Simulation summary

NaLi₃Cl₂I₂ (C2) by r2SCAN+D3(BJ) (remark: doubtful: it includes the strain energy of another functional's geometry) => energy of mixing from Li2ClI and Na2ClI in the I-42d structure 0.147 meV/atom